Calculated properties

β-SiC, cobalt interstitial (Co_i), defects of charge -1, ignoring scattering from mobile carriers / PBEsol (partly with r2SCAN force constants) + T-matrix and Boltzmann transport (remark: the same calculation in r2SCAN missed its lab check on dopants that give free carriers; the defect's scattering is probably a little low; may not be converged in the phonon mesh) / kL (300 K, defect conc. 1e17 cm⁻³) 481 W/(m·K) / κph (T = 300 K, n_def = 1 × 10¹⁸ cm⁻³) 463 W/(m·K) / kL (300 K, defect conc. 1e19 cm⁻³) 375 W/(m·K) / κL at 300 K with 1 × 10²⁰ defects/cm³ 210 W/(m·K) / lattice thermal conductivity (LTC) with 1 × 10^21 defects/cm^3 at T = 300 K 83.2 W/(m·K)